{"formula": "gas-phase dissociative electron attachment e⁻ + MoCl5(OSiMe3) → MoCl5 + OSiMe3⁻", "xc": "ωB97M-V//ωB97X-D3(BJ)", "remark": "not checked against measurements; far from the other functionals", "thermochemical threshold at 0 K [eV]": -0.59}
{"formula": "gaseous AgS", "case": "name: silver monosulfide", "xc": "binary-encounter-Bethe (BEB) theory on G0W0 levels//ωB97X-D3(BJ)", "remark": "not checked against measurements", "electron-impact TICS at 70 eV [Å²]": 10.2, "electron-impact TICS at 100 eV [Å²]": 9.75, "electron-impact TICS at 200 eV [Å²]": 7.76, "electron-impact TICS at 500 eV [Å²]": 4.64, "electron-impact TICS at 1000 eV [Å²]": 2.84}
{"formula": "hydroxylated wurtzite ZnO(10-10), with 3.0 terminal OH, 3.0 bridging OH and 3.0 H2O per nm²", "case": "Cl atom (in AlCl2; bonded to Al; one of 2 alike) of the adsorbed product of the step O-H* + AlCl3 → O-AlCl2* + HCl, coverage 0.75 per nm²", "xc": "r2SCAN ΔSCF on r2SCAN+rVV10 geometries", "remark": "not checked against measurements; the product may have lower forms", "Cl 2p3/2 core-electron binding energy shift (ΔCEBE) relative to Cl bound to Al in an isolated AlCl3 molecule [eV]": -2.80, "initial-state contribution to the Cl 2p3/2 core-level shift relative to Cl bonded to Al in gas-phase AlCl3 [eV]": -1.53, "Cl 2p3/2 core-level shift minus its initial-state part, relative to Cl bonded to Al in gas-phase AlCl3 [eV]": -1.27}
{"formula": "rhombohedral LaAlO3", "sg": "R-3c, #167", "case": "boron incorporated on the lanthanum sublattice", "xc": "DD-RSH-CAM", "remark": "a lower state may be missing", "FWHM at 300 K of the luminescence from electron capture by a centre of charge +1 [eV]": 0.77}
{"formula": "bilayer of WSiGeN4 (N-Ge-N-W-N-Si-N from the bottom) on WSiGeN4 (N-Si-N-W-N-Ge-N from the bottom) midway between AbBcBbA BaAcAaB and AbBcBbA CbBaBbC stacking", "case": "anion positions in capital letters, lowest atomic plane first", "xc": "rev-vdW-DF2", "remark": "not checked against measurements", "relative energy with respect to AbBcBbA BaAcAaB stacking [meV per unit cell]": 27.80, "interlayer spacing d (between the facing atomic planes) [Å]": 2.998}
{"formula": "reactant complex of the gas-phase oxidative addition Ru(CH3)Cp(CO) + CH3OH → RuH(CH3O)(CH3)Cp(CO)", "case": "singlet state", "xc": "PBE0-D3(BJ)//ωB97X-D3(BJ)", "remark": "not checked against measurements", "enthalpy relative to the separated reactants at 298 K [kJ mol⁻¹]": -72.4}
{"formula": "SF6 adsorbed on fluorinated bixbyite Y2O3(111), with 3.1 bridging F per nm²", "case": "coverage 0.52 per nm², intact", "xc": "r2SCAN+rVV10", "surface distortion energy [eV]": 0.01, "adsorbate deformation energy [eV]": 0.03, "interaction energy (E_int) of the distorted fragments, adsorbate and surface [eV]": -0.54, "non-local van der Waals contribution to the adsorption energy [eV]": -0.27}
{"formula": "W2C", "sg": "P-31m, #162", "case": "calcium diffusing by the vacancy mechanism, W-substitutional, in a pair with V_W, rich limits at Δμi = 0 or zero vacancy formation energy, whichever is reached first, without other compounds", "xc": "DFT (r2SCAN)", "remark": "this method missed its lab check; diffusion in real samples may be far faster", "activation energy of diffusion with equilibrium vacancies, W-rich [eV]": 4.37, "activation energy of diffusion with equilibrium vacancies, C-rich [eV]": 4.33}
{"formula": "the reactant complex of the gas-phase reaction Mo(MeCp)(CO)(NO) + C6H5OH → MoH(OC6H5)(MeCp)(CO)(NO)", "case": "singlet; second reactant: a molecular model of a phenolic hydroxyl; surface modeled: an oxidised carbon mask, or a resist", "xc": "PBE0-D3(BJ)//ωB97X-D3(BJ)", "remark": "not checked against measurements", "enthalpy relative to the separated reactants at 298 K [kJ mol⁻¹]": -116.7}
{"formula": "gaseous Ru(OOH)F4", "xc": "PBE0-D3(BJ)//ωB97X-D3(BJ)", "energy of the S = 1/2 state relative to the S = 3/2 state [kJ mol⁻¹]": 4.8}
{"formula": "unfunctionalized AlN(10-10)", "case": "ordered monolayer of the thiol C7H8S (R-SH → RS* + H*, R = benzyl, H* on a surface anion)", "xc": "r2SCAN+rVV10 on rev-vdW-DF2 geometries", "remark": "not checked against measurements; a small difference, which magnifies errors", "ΔE_rxn per additional molecule for a coverage change from 2.59 to 3.24 nm⁻² (exothermic if negative) [eV]": -2.9, "ΔE_rxn per additional molecule for a coverage change from 3.24 to 4.32 nm⁻² (exothermic if negative) [eV]": -3.3}
{"formula": "CdF2(111)", "case": "reaction CdCl2* → Cd vacancy + CdCl2(g) at a top Cd atom (originally bonded to 7 F), 1.50 nm² cell", "xc": "rev-vdW-DF2//r2SCAN+rVV10", "remark": "not checked against measurements", "energy change on desorption of the etch product [eV]": 3.65}
{"formula": "the first transition state in the aqueous cleavage of the Si-N bond of Si(NH2)2(OH)-NH2 (a cluster model of silicon nitride) by two HF", "case": "3 further explicit waters, etchant at 1 mol/L, its parts already together, associative path; at this point: Si-F forms", "xc": "ωB97M-V/SMD//B3LYP-D4", "Si-N WBO (bond to leaving group)": 0.55, "IAO atomic charge at the Si centre [e]": 1.82, "IAO charge q(N) of the leaving atom [e]": -0.79, "Wiberg bond order of the Si–F bond being formed": 0.10}
{"formula": "corundum (Al2O3)", "case": "carbon incorporated on the aluminum sublattice paired with carbon incorporated on the oxygen sublattice, charge 0, spin 1/2, about C1 symmetry, nucleus: O with 1 C at 1.37 Å and 3 Al at 2.00 to 2.16 Å, 2.36 Å from the atom with the most spin", "xc": "DD-PBE0 on HSE06 geometries", "¹⁷O Fermi contact term [MHz]": -15.2, "electron–nuclear dipolar coupling constant T for ¹⁷O (A∥ = A_iso + 2T) [MHz]": -6.26, "¹⁷O quadrupole coupling constant [MHz]": -8.84, "net unpaired spin inside the atomic Voronoi polyhedron [electrons]": 0.029}
{"formula": "Si2N2O", "sg": "Cmc21", "case": "Al on Si's site next to B on Si's site, charge +1, spin 3/2, about C1 symmetry, nucleus: B with 1 O at 1.43 Å and 3 N at 1.54 to 1.66 Å, part of the defect, 1.59 Å from the atom with the most spin", "xc": "DD-PBE0 on HSE06 geometries", "remark": "the sign means little, as η is near 1", "CQ(¹¹B) [MHz]": -1.00}
{"formula": "gaseous Si(iBu)F3", "case": "name: trifluoro(isobutyl)silane", "xc": "binary-encounter-Bethe (BEB) theory on Hartree-Fock orbitals with an ωB97M-V threshold", "remark": "this method missed its lab check", "total electron-impact ionization cross section at the peak [Å²]": 14.6}
{"formula": "α-quartz SiO2", "sg": "P3_221, #154", "case": "tellurium incorporated on the oxygen sublattice, charge +1, spin 1/2, about C1 symmetry, nucleus: O with 2 Si at 1.63 Å, 3.11 Å from the atom with the most spin", "xc": "PBEsol on HSE06 geometries", "¹⁷O Fermi contact term [MHz]": -27.0, "electron–nuclear dipolar coupling constant T for ¹⁷O (A∥ = A_iso + 2T) [MHz]": -6.07, "¹⁷O quadrupole coupling constant [MHz]": -4.84, "net unpaired spin inside the atomic Voronoi polyhedron [electrons]": 0.057}
{"formula": "clean Mo(110)", "case": "ordered monolayer of the phosphonic acid C11H26NO3P (R-PO(OH)2 → RPO3H* + ½ H2, R = 11-aminoundecyl), coverage 4.77 molecules nm⁻², 1 per surface cell", "xc": "BEEF-vdW on rev-vdW-DF2 geometries", "remark": "this kind of calculation missed its lab check; such changes were mostly too negative; its size may be too small, as electrons can leak through the layer", "overlayer-induced change in work function ΔW [eV]": -2.90}
{"formula": "Ge", "sg": "Fd-3m, #227", "case": "ordered Al-for-Ge substitution (1 per 16 Ge sites), cell formula Ge15Al, SG F-43m, charge 0", "xc": "DFT (r2SCAN)", "remark": "good to about 1 Å³", "volume change per Al atom relative to the pure host [Å³]": 2.6}
{"formula": "inward migration of atomic silicon at the (100) surface of copper", "case": "Si at 1.7 atoms/nm², initial state the most stable surface site, final state the most stable site 2.15–4.3 Å beneath the surface", "xc": "BEEF-vdW on rescaled rev-vdW-DF2 geometries", "remark": "not checked against measurements; a whole plane shifted sideways, so it may depend on the slab's size; the saddle leads to a state with a displaced host atom", "ZPE-uncorrected overall barrier [eV]": 2.09}
{"formula": "reaction Al(N(CH3)2)(dmap)* → Al(N(CH3)2)* + dmap* on Al/Cu-terminated θ-CuAl2(101)", "case": "dmap: 1-dimethylamino-2-propoxide", "xc": "rev-vdW-DF2", "remark": "this method missed its lab check; DFT didn't follow the whole path", "activation energy from the adsorbed reactant [eV]": 1.48}
{"formula": "Pbcn ZrO2 (010) slab in vacuum (6 cation layers)", "case": "orientation given for a 5.0 × 5.6 × 5.2 Å bulk cell, each surface carrying 2 adsorbed H2O per 26 Å²", "xc": "PBEsol on r2SCAN+rVV10 geometries", "remark": "the same calculation in r2SCAN+rVV10 missed its lab check; the Pbcn crystal isn't quite a minimum; the bare film is only metastable; it may have no barrier to the lower form; only metastable", "total-energy change on adsorption per H2O added to the pristine slab (negative if stabilizing) [eV]": -2.071}
{"formula": "clean Ir(111)", "case": "ordered monolayer of the thiol C12H10S (R-SH → RS* + ½ H2, R = biphenyl-4-yl), coverage 3.93 molecules nm⁻², 2 per surface cell", "xc": "rev-vdW-DF2", "remark": "not checked against measurements", "substrate work function before coating [eV]": 5.80}
{"formula": "Si", "sg": "Fd-3m, #227", "case": "substitutional Sn on the Si site at the core of a vacancy-type Frank partial, Burgers vector 1/3⟨111⟩, line along ⟨110⟩, fault plane (111), core structure: 5/7 ring, with every atom fourfold, one defect per 15.4 Å of line", "xc": "HSE06 on r2SCAN geometries", "remark": "the same calculation in r2SCAN missed its lab check", "binding energy to the dislocation (positive = attractive) at a Fermi level 0.17 eV above the VBM [eV]": 0.70, "binding energy to the dislocation (positive = attractive) at a Fermi level 0.92 eV above the VBM [eV]": 0.70}
{"formula": "H-MoTe2 monolayer on a polar monolayer of CuGaP2Se6", "case": "√3×√3 on 1×1 cells, rotated by 30°, the polar layer strained to fit, the polar layer's dipole away from H-MoTe2, which lies on its side without the Cu", "xc": "rev-vdW-DF2", "remark": "not checked against measurements; the polarity is only the starting one, as the polar layer doesn't keep both; sensitive to the choice of valence shells", "Eb [meV/Å^2]": 22.13, "interlayer spacing d (between the facing atomic planes) [Å]": 3.330}
{"formula": "β-Si3N4(0001) terminated with 6.0 NH2/nm² and 6.0 NH/nm²", "case": "etch step (*N)2(*NH)Si(NH2) + HF(g) → (*N)(*NH)SiF(NH2) + *NH (HF breaking the Si-N back bond (to *N), with a neighbouring group of the surface as the proton's relay), 1.50 nm^2 surface supercell", "xc": "ωB97M-V//r2SCAN+rVV10", "remark": "not checked against measurements", "ΔE_rxn (separated reactants → product) [eV]": -0.19, "ΔE (separated reactants → product, best site) [eV]": -0.28}
{"formula": "zinc-blende SiGe", "sg": "F-43m", "case": "Hg on Si's site, an ordered alloy, charge -1, spin 1/2, about Cs symmetry, nucleus: Ge with 3 Si at 2.36 to 2.39 Å and 1 Hg at 2.51 Å, 4.1 Å from the atom with the most spin, mean of 2 alike", "xc": "PBEsol on HSE06 geometries", "remark": "sensitive to the k-mesh", "net unpaired spin inside the atomic Voronoi polyhedron [electrons]": 0.033}
{"formula": "otherwise clean GaAs(001) surface in its c(4×4)α reconstruction", "case": "reaction C(CH3)3* → H* + CH2C(CH3)2(g) (β-hydride elimination; the group's β H atom goes to a surface Ga atom that is two bonds from its site) at the two atoms of one dimer (Ga-C(CH3)3 and bare As), central dimer of the block, 1.28 nm² surface cell", "xc": "HSE06-D3(BJ)//r2SCAN+rVV10", "remark": "not checked against measurements", "desorption energy E_des (gaseous product) [eV]": 1.12}
{"formula": "Si(001)-(2×1):H", "case": "neutral In atom on Si's site, slab area 2.36 nm² per cell", "xc": "r2SCAN+rVV10", "change in the cell's outward dipole (with In in the sixth atomic layer, from the slab with In in the ninth atomic layer) [e Å]": -0.13, "change in the cell's outward dipole (with In in the top atomic layer, without that site's H, from the slab with In in the ninth atomic layer) [e Å]": 0.06}
{"formula": "CH3* on F-precovered Rh(111), 11.9 F nm⁻²", "case": "cell cross-section 1.01 nm^2", "xc": "rev-vdW-DF2", "nearest-neighbour C_ads–Rh_surf distance [Å]": 2.10, "C–H bond distance in the adsorbate [Å]": 1.10}
{"formula": "aqueous cleavage of the Si-C bond of SiF3-CH=CH2 (a cluster model of a low-k film, as made or after a plasma) by HF", "case": "with 3 extra explicit water molecules and 1 M etchant, via an associative route", "xc": "LC-ωPBE-D3(BJ)/SMD//B3LYP-D4", "remark": "this method missed its lab check; in ωB97M-V/SMD it lies below a neighboring minimum, so is no barrier from that side", "Gibbs free energy of the first transition state (Si-F bond formation and H transfer) relative to the separated reactants at 25 °C [kJ mol⁻¹]": 34.5}
{"formula": "InP(110) surface without adsorbates", "case": "reaction SiH3(NiPr2) → SiH3* + NiPr2* (dissociative adsorption), periodic surface cell, 1.47 nm²", "xc": "r2SCAN+rVV10", "transition-state Bader charge of the reacting In atom [e]": 1.06, "transition-state Bader charge of the reacting P atom [e]": -1.03, "transition-state Bader charge of the reacting Si atom [e]": 2.67, "transition-state Bader charge of the reacting N atom [e]": -1.28}